Calculated properties

| formula | symmetry | functional | E_f [eV/atom] |
|---|---|---|---|
| InAl2S3 | C2/m | r2SCAN+rVV10 | -0.9 |